First-principles data

formula  space group  case  method  remark  result
monoclinic NaCaSiO3(OH)  P21, No. 4  point defect P_Si  r²SCAN with HSE06 band edges  -  transition level above valence band (+1/-1) 5.13 eV; transition level below conduction band (+1/-1) 1.16 eV
rhombohedral chromium germanium telluride  R-3, No. 148  -  HSE06 hybrid DFT  -  theoretical layer band gap 1.03 eV
(110) tetragonal SrCu4Sn2 surface  I4/mcm, No. 140  outermost layer a half-occupied layer of Sr, subsurface Sn  r2SCAN meta-GGA  -  tensile surface stress averaged over directions 0.9 N/m
(11-20) hexagonal yttrium scandate surface  P63cm, No. 185  outermost layer Sc3O6, subsurface Y6O6, from the bulk band edges  r2SCAN meta-GGA  -  ionization energy 5.8 eV
(100) cubic Ir3Ge7 surface  Im-3m, No. 229  outermost layer a half-occupied layer of Ge, subsurface IrGe4  r2SCAN meta-GGA  -  tensile surface stress averaged over directions 0.0 N/m
aluminum arsenide  -  diffusion of interstitial Pd, charge state 0  r2SCAN meta-GGA  The lowest form's or the saddle's largest moves, in the smaller cell and then in HSE06, add up to over 0.8 Å, so HSE06's value is less sure  migration barrier (in all three dimensions) 0.08 eV
(110) tetragonal ScFe4Al8 surface  I4/mmm, No. 139  outermost layer a half-occupied layer of Fe, subsurface 2 Al  r2SCAN meta-GGA  -  moment within spheres of topmost atoms (Fe) 2.75 μB
(103) tetragonal Ag2BeSnS4 surface  I-42m, No. 121  outermost layer S, subsurface Sn, from the bulk band edges  HSE06 hybrid DFT  -  ionization energy 6.2 eV